Ti(NH$_2$)F(ads) → Ti(NH)F(ads) + H(ads) on TiN(100) with mixed N/Ti termination; r2SCAN+rVV10//rev-vdW-DF2 (remark: the same calculation in rev-vdW-DF2 missed its lab check; the barrier may be too low, as DFT didn't follow the whole path); activation barrier from the adsorbed reactant: 0.88 eV